Calculations on a Ge atom (bonded to 2 Si at 2.38 to 2.39 Å and 2 Ge at 2.42 to 2.44 Å; 3.8 Å from the defect's centre; 2.1 Å into the Si0.5Ge0.5 from the interface) at a Ge vacancy (charge 0; 4.9 Å into the Si0.5Ge0.5 from the interface) in a stack of pseudomorphic Si0.5Ge0.5 on Si(001) with r²SCAN ΔSCF on HSE06 geometries (remark: atoms' shifts narrowly missed their lab check; one small model of the interface) yield an EB(Ge 2p) − ⟨EB⟩(Ge 2p inside defect-free Si0.5Ge0.5) of -0.10 eV.

Calculations on a Ge atom (bonded to 3 Ge at 2.48 to 2.54 Å; 4.7 Å from the defect's centre; 2.1 Å into the Ge from the interface) at interstitial H (charge -1; 5.0 Å into the Ge from the interface) in a stack of (001)Ge/GeO2 structure with HSE06 ΔSCF (remark: atoms' shifts narrowly missed their lab check; one small model of the interface) yield a Ge 2p BE shift (zero at the mean line inside defect-free Ge) of -0.83 eV.

Calculations on a substitutional Bi atom adjacent to a substitutional B atom in Ge (at the measured lattice, charge 0, atom: Ge with 3 Ge at 2.44 to 2.45 Å and 1 Bi at 2.70 Å, 2.7 Å from the defect) with PBEsol ΔSCF on r²SCAN geometries (remark: such values missed their lab check; one k-point can split like atoms by about 0.3 eV) yield a Ge 2p core-level shift relative to the perfect crystal of 0.10 eV.

Calculations on Os on Ge's site in rutile GeO2 [P42/mnm] (charge +2, atom: Ge with 6 O at 1.83 to 1.98 Å, 3.5 Å from the defect) with HSE06 ΔSCF on r²SCAN geometries (remark: such values missed their lab check) yield a Ge 2p core-level shift relative to the perfect crystal of 0.69 eV.